Calculated properties

When Rh$_{3}$CuAl$_{4}$ in Pmmm is calculated with PBEsol+DMFT, the maximum PM-phase persistent d-shell moment is 0.052 μ_B, the largest unscreened (instantaneous) d-shell local moment is 1.111 μ_B and the m*/m$_{band}$ is 1.062. When Co6PtNi in C2/m (-1.2% uniaxial strain along [100]) is calculated with PBEsol+DMFT, the maximum PM-phase persistent d-shell moment is 0.894 μ_B, the largest unscreened (instantaneous) d-shell local moment is 1.654 μ_B and the m*/m$_{band}$ is 2.341. When Mn$_{3}$Pd$_{4}$In in I4/mmm is calculated with PBEsol+DMFT (remark: not the ground state), the maximum PM-phase persistent d-shell moment is 3.951 μ_B and the largest unscreened (instantaneous) d-shell local moment is 4.035 μ_B. When Ba$_{4}$CuAgO$_{8}$ in Cmmm is calculated with PBEsol+DMFT, the maximum PM-phase persistent d-shell moment is 0.047 μ_B, the largest unscreened (instantaneous) d-shell local moment is 0.863 μ_B and the m*/m$_{band}$ is 1.060. When Hg2CuTi-type Mn$_{2}$CoGe (under uniaxial strain of +3.6% in the [110] direction, other dimensions fixed) is calculated with PBEsol+DMFT, the maximum PM-phase persistent d-shell moment is 2.878 μ_B and the largest unscreened (instantaneous) d-shell local moment is 3.180 μ_B. We ran PBEsol+DMFT on NaMnAs$_{2}$ in I4/mmm (P = 1.5 GPa) and found that its maximum PM-phase persistent d-shell moment is 2.549 μ_B and its largest unscreened (instantaneous) d-shell local moment is 3.037 μ_B. We ran PBEsol+DMFT on TiVO$_{4}$ in Pmc2$_{1}$ and found that its maximum PM-phase persistent d-shell moment is 0.934 μ_B and its largest unscreened (instantaneous) d-shell local moment is 1.571 μ_B. We ran PBEsol+DMFT on Ni$_{2}$SSe in I$\bar{4}$m2 and found that its maximum PM-phase persistent d-shell moment is 0.272 μ_B, its largest unscreened (instantaneous) d-shell local moment is 1.026 μ_B and its m*/m$_{band}$ is 1.707. We ran PBEsol+DMFT on HgMn$_{3}$S$_{2}$Te$_{2}$ in Cm (lattice fixed to that of HgZn$_{3}$S$_{2}$Te$_{2}$) and found that its maximum PM-phase persistent d-shell moment is 4.410 μ_B and its largest unscreened (instantaneous) d-shell local moment is 4.463 μ_B. We ran PBEsol+DMFT on SrMoTeO$_{6}$ in P312 and found that its maximum PM-phase persistent d-shell moment is 0.026 μ_B and its largest unscreened (instantaneous) d-shell local moment is 1.581 μ_B. When CrInTe4 in P2/m is calculated with PBEsol+DMFT, the maximum PM-phase persistent d-shell moment is 3.066 μ_B and the largest unscreened (instantaneous) d-shell local moment is 3.338 μ_B. When NiInSn in R3m is calculated with PBEsol+DMFT, the maximum PM-phase persistent d-shell moment is 0.057 μ_B, the largest unscreened (instantaneous) d-shell local moment is 0.935 μ_B and the m*/m$_{band}$ is 1.150.